Within r²SCAN + SOC, Co$_{2}$CuSc$_{3}$ (space group #123) is found to have a spin magnetization μ₀M of 0.13 T.
GaInTe$_{3}$ (space group #14) was studied in r²SCAN+rVV10, where its closest Ga–Te contact distance equals 2.60 Å and its closest In–Te contact distance equals 2.83 Å.
Pd3GaSb (space group P21/m) was studied in DFT-r2SCAN, where its per-atom electron population of the occupied Sb(5s) states equals 1.6, its occupied Sb 5s band centre relative to E$_{F}$ equals -9.91 eV, its per-atom electron population of the occupied Sb(5p) states equals 3.2 and its occupied Sb 5p band centre relative to E$_{F}$ equals -3.91 eV.
Within DFT-r2SCAN, Ca$_{2}$Ir$_{3}$Si$_{4}$Zn (space group #115) is found to have a free-carrier plasma frequency of 4.50 eV, a Fermi velocity v$_{F}$ (rms) of 5.16 ×10⁵ m/s, an interconnect figure of merit ρλ of 13.3 ×10⁻¹⁶ Ω m², an ω$_{p}$,min of 3.15 eV, a highest plasma frequency ω$_{p}$ in any direction of 5.03 eV and a product of bulk resistivity and mean free path (ρ$_{0λ}$) along the optimal axis of 10.6 ×10⁻¹⁶ Ω m².
LaMgRh2Si2 (space group P-3m1) was studied in DFT-r2SCAN, where its density of states at the Fermi level equals 0.45 per eV per atom.
Within r²SCAN + SOC, I$_{3}$InRb (space group #2) is found to have a r2SCAN gap with SOC of 2.38 eV.
Within DFT-r2SCAN, Fe$_{2}$Ir$_{2}$Ni$_{5}$ (space group #12) is found to have a calculated SOC-corrected band gap of 0.00 eV.
Within DFT-r2SCAN, BrCl$_{4}$N$_{5}$Sr$_{10}$ (space group #166) is found to have an average Bader charge of Sr of 1.44 e, an average Bader charge of N of -2.01 e, an average Bader charge of Br of -0.84 e and an average Bader charge of Cl of -0.87 e.
Within r²SCAN+U, Li3MnO4 (space group Pmn21) is found to have a m*$_{DOS}$ (electrons) of 3.0 m0, an effective conduction band density of states (300 K) of 1.3e+20 cm^-3, a gap to the next-higher conduction band in the same spin channel of 0.05 eV, an energy distance to the bottom of the conduction band of opposite spin of 0.90 eV, a hole mass of 6.2 m0 and a density of states effective mass of holes of 6.3 m0.
Within DFT-r2SCAN, As$_{3}$Cr$_{3}$K$_{2}$ (space group #38) is found to have a closest Cr–As contact distance of 2.49 Å and a closest K–As contact distance of 3.25 Å.
Within DFT-r2SCAN, H$_{4}$I$_{2}$KN (space group #141) is found to have a mean Bader basin volume V$_{Bader}$ of K of 24.3 Å3, a mean Bader basin volume V$_{Bader}$ of N of 15.6 Å3, a mean Bader basin volume V$_{Bader}$ of H of 3.7 Å3 and a mean Bader basin volume V$_{Bader}$ of I of 64.1 Å3.
Within DFT-r2SCAN, BiMg$_{4}$Pt (space group #15) is found to have an ε$_{2}$ at 0.5 eV excluding the intraband (Drude) term of 45, an ε$_{2}$ at 0.75 eV excluding the intraband (Drude) term of 37, an ε$_{2}$ at 1 eV excluding the intraband (Drude) term of 34, an ε$_{2}$ at 1.25 eV excluding the intraband (Drude) term of 34, an ε$_{2}$ at 1.5 eV excluding the intraband (Drude) term of 28 and an ε$_{2}$ at 2 eV excluding the intraband (Drude) term of 20.
Within DFT-r2SCAN, YMn2P2 (space group I4/mmm) is found to have an EFG tensor eigenvalue V$_{zz}$ for Y of 2.70 ×10²¹ V/m², a η$_{Q}$(Y) of 0.77, an EFG tensor eigenvalue V$_{zz}$ for Mn of 3.67 ×10²¹ V/m², a η$_{Q}$(Mn) of 0.00, an absolute value of the nuclear quadrupole coupling constant of manganese of 29.3 MHz and a highest Mn NQR frequency of 8.80 MHz.
Within r²SCAN+rVV10, Cs$_{2}$CuI$_{6}$Pu (space group #12) is found to have a modulus of the Pu atomic spin moment with SO coupling of 4.75 μ_B.
Within DFT-r2SCAN, GaLi$_{2}$Rh (space group #216) is found to have an elastic stiffness C11 of 114 GPa, an elastic stiffness C12 of 78.3 GPa and an elastic stiffness C44 of 62.2 GPa.
FeNiIr2 (space group I-4m2) was studied in DFT-r2SCAN, where its V/N equals 12.9 A^3/atom.